DFT results

r2SCAN with half a core hole gives an O atom (of a hydroxyl; neighbours Ga at 1.89 Å (which has 4 O), Zn at 2.00 Å (4 O), In at 2.48 Å (6 O); H at 1.017 Å; 1.02 Å from the defect) at interstitial H (charge +1; as a hydroxyl; nearest metals Zn at 2.4 Å, In at 2.6 Å, Ga at 2.6 Å, In at 2.8 Å and In at 2.9 Å) in amorphous phase of InGaZnO4 (270 K/ps quench) (convolved with a 1 eV broadening function, energies calibrated on the observed peak of ZnO) (remark: not checked against measurements; a learned potential made the glass) an absolute height of the 1st of 2 peaks in the oxygen K-edge absorption spectrum of 0.99 Mb and an O K-edge XAS peak cross-section (peak 2 of 2) of 1.37 Mb.